First-principles data

amorphous InGaZnO4 with 6.9 × 10¹⁴ OH groups/cm², reaction O-H* + O-TiCl3* → (O)2TiCl2* + HCl (later ligand exchange; following O-H* + TiCl4 → O-TiCl3* + HCl; the grafted Ti is bonded to one O and one OH of the surface), 1.16 nm² cell
functional: transition-state theory on rev-vdW-DF2//r2SCAN+rVV10
remark: r2SCAN+rVV10 missed its lab check on barriers; one patch of a glass that a learned potential made; the products lie above the transition state
common logarithm of the barrier-crossing rate coefficient in s⁻¹ at 100 °C: 5.7
common logarithm of the barrier-crossing rate coefficient in s⁻¹ at 200 °C: 7.2
common logarithm of the barrier-crossing rate coefficient in s⁻¹ at 300 °C: 8.2
common logarithm of the barrier-crossing rate coefficient in s⁻¹ at 400 °C: 8.8

amorphous In-Ga oxide (In:Ga = 1:1), H on metal at an O vacancy holding two H (charge 0)
functional: DFT (r2SCAN)
remark: such values missed their lab check, which had only other elements; a learned potential made the glass; some sites include a lasting rearrangement of the glass
arithmetic mean of the ²H C_Q magnitudes at 16 sites: 0.063 MHz
unsigned quadrupolar coupling C_Q of the ²H nucleus, lowest value among 16 sites: 0.028 MHz
highest absolute value of C_Q(²H) across 16 sites: 0.098 MHz
SD (1σ) of abs(C_Q) for ²H over 16 sites: 0.019 MHz
average absolute quadrupolar coupling constant C_Q of H-2, 4 sites bonded to 2 In: 0.043 MHz
mean ²H abs(C_Q), 5 sites bonded to 1 In and 1 Ga: 0.068 MHz

the gas-phase dissociative ionization e⁻ + InBr3(NCMe) → InBr2(NCMe) + Br⁺ + 2 e⁻, NCMe: acetonitrile
functional: CCSD(T)//ωB97X-D3(BJ)
remark: not checked against measurements
thermodynamic energy threshold E_thr at 0 K: 15.11 eV

Hf0.75Zr0.25O2:Al (Pca2₁, 6.25% cation-site substitution, 1.56% of O sites vacant for charge balance), stress-free, one quasi-random Hf23Zr7Al2O63 cell, single domain, axis 1 the long one and 3 along the polarization as counted from fluorite
functional: DFT (r2SCAN)
remark: not checked against measurements
elastic constant C44: 75 GPa
elastic constant C55: 60 GPa
elastic constant C66: 99 GPa

CoH(PF3)3···NH3 precursor complex on the gas-phase oxidative-addition pathway to CoH2(NH2)(PF3)3, singlet
functional: PW6B95-D3(BJ)//ωB97X-D3(BJ)
remark: not checked against measurements
H − H(separated reactants) at 298 K: -129.3 kJ mol⁻¹

hexagonal GaN, pair made of an interstitial beryllium atom and beryllium substituting for gallium, charge +1
functional: DFT (r2SCAN)
average partial charge from Bader analysis of 2 nitrogen atoms 1.5 Å away from the defect center: -1.92 e
net Bader charge of one nitrogen atom located 2.0 Å from the centre of the defect: -1.81 e
net Bader charge of one nitrogen atom located 2.4 Å from the centre of the defect: -1.85 e
net Bader charge of one nitrogen atom located 2.7 Å from the centre of the defect: -1.81 e
average partial charge from Bader analysis of 2 gallium atoms 2.9 Å away from the defect center: 1.60 e
average partial charge from Bader analysis of 2 gallium atoms 3.1 Å away from the defect center: 1.60 e

amorphous GaZnO_x (Ga/Zn = 1/1), Ga atom (neighbours O at 1.83, 1.86, 1.86 and 1.87 Å; nearest metal Ga at 2.91 Å; 2.4 Å from the defect) at interstitial H (charge +1; as a hydroxyl; nearest metals Ga at 2.4 Å, Zn at 2.4 Å, Ga at 2.7 Å, Ga at 2.7 Å and Zn at 2.9 Å)
functional: DFT (r2SCAN)
remark: not checked against measurements; a learned potential made the glass; includes a lasting rearrangement of the glass; without the cell's charged background, about 0.2 eV higher per unit of positive charge; with the core hole its sign may differ
initial-state Ga 1s core-level binding energy shift relative to the Ga average in the defect-free film: 0.45 eV
initial-state Ga 1s core-level shift (CLS) from the same atom's binding energy in the pristine structure: 0.40 eV

gaseous Ta(NMe2)4, name: tetrakis(dimethylamido)tantalum
functional: G0W0@ωB97X-D3(BJ)//ωB97X-D3(BJ)
remark: not checked against measurements
electron binding energy of occupied level 1, numbered downward from the highest with degenerate levels taken together: 5.0 eV
electron binding energy of occupied level 2, numbered downward from the highest with degenerate levels taken together: 7.8 eV
electron binding energy of occupied level 3, numbered downward from the highest with degenerate levels taken together: 8.1 eV
electron binding energy of occupied level 4, numbered downward from the highest with degenerate levels taken together: 9.1 eV
electron binding energy of occupied level 5, numbered downward from the highest with degenerate levels taken together: 11.0 eV
electron binding energy of occupied level 6, numbered downward from the highest with degenerate levels taken together: 11.4 eV

adsorbed Zn(C2H5)2 on Ir(111) with preadsorbed C2H5 at 4.8 per nm², 1.03 nm² cell
functional: optB88-vdW//rev-vdW-DF2
remark: the same calculation in rev-vdW-DF2 missed its lab check on clean surfaces; it may split as it lands; an adsorbed state may be short-lived
adsorption energy difference from the bare surface (positive if weaker): 1.07 eV

F on O's site in amorphous Ga-Zn oxide (Ga:Zn = 1:5), at an O site originally bonded to Zn at 1.89 Å, Zn at 1.94 Å, Zn at 1.96 Å, Zn at 2.19 Å
functional: DD-PBE0
remark: a learned potential made the glass; not checked against measurements; one site in one model
Fermi level, counted upwards from the conduction band minimum, at which the ion takes two electrons and parts into a neutral O vacancy and a distant ion (charge +1): -0.42 eV

β-Si3N4 (P6_3/m), pair made of oxygen substituting for nitrogen and boron substituting for silicon, on the N site with 3 Si neighbours at a mean 1.74 Å, net spin 1 μB at charge -1 and 0 μB at charge -2, in a metastable form at charge -1
functional: hybrid DFT (HSE06)
remark: one charge is never the lowest (negative U); the pair isn't bound at some charges; such values missed their lab check
emission linewidth at 0 K for hole capture by the -2 charge state: 0.77 eV

Hf1 O2 (Pca2_1), pair made of an interstitial hydrogen atom and magnesium substituting for hafnium, charge 0, spin 1/2, about C1 symmetry, nucleus: Hf with 7 O at 2.02 to 2.24 Å, 2.24 Å from the atom with the most spin
functional: r2SCAN on HSE06 geometries
remark: this charge is never the stable one; the electron may be partly the host's own; the isotropic part lacks core polarization
A_iso(¹⁷⁷Hf): -15.5 MHz
¹⁷⁷Hf dipolar HFC A_dip (A∥ = A_iso + 2A_dip): 0.27 MHz

zinc-blende ZnS (F-43m), sulfur on the zinc site, net spin 0 μB at charge 0 and 1 μB at charge -1
functional: HISS
remark: this method missed its lab check
acceptor ionization energy (0/-): 2.20 eV
charge-state transition level (0/-) under the CBM: 1.72 eV

a free-standing (001) film of 6 cation layers cut from antipolar orthorhombic (Pbca) HfO2, indexed on a 10.0 × 5.2 × 5.0 Å cell, bare, doped with 1 Si for Hf per 52 Å² cell, dopants in the second cation layer
functional: r2SCAN+rVV10
remark: not checked against measurements; includes a lasting rearrangement of the host
average bond-vector distortion on doping, cation layer 1 counted from the dopant side: 0.67 angstrom
average bond-vector distortion on doping, cation layer 2 counted from the dopant side: 0.41 angstrom
average bond-vector distortion on doping, cation layer 3 counted from the dopant side: 0.12 angstrom
average bond-vector distortion on doping, cation layer 4 counted from the dopant side: 0.05 angstrom
average bond-vector distortion on doping, cation layer 5 counted from the dopant side: 0.02 angstrom
average bond-vector distortion on doping, cation layer 6 counted from the dopant side: 0.01 angstrom

HfO2:Sr (Pca2₁, 6.25% cation-site substitution, 3.12% of O sites vacant for charge balance), (111) film at +2% biaxial strain, one quasi-random Hf30Sr2O62 cell, uniform polarization reversal through the tetragonal structure
functional: HSE06 on r2SCAN+rVV10 geometries
remark: not checked against measurements; the polar phase is strongly distorted; the tetragonal structure is distorted; the reversed state isn't stable
barrier to the t-phase: 15.8 meV per formula unit

added La atom in a-CaMgSi2O6, charge +1, Fermi level at mid-gap, mean over cells' lowest sites
functional: PBEsol on r2SCAN geometries
remark: not checked against measurements; a learned potential made the glass
heat of solution relative to bulk La: -2.67 eV
incorporation energy relative to an isolated La atom: -7.41 eV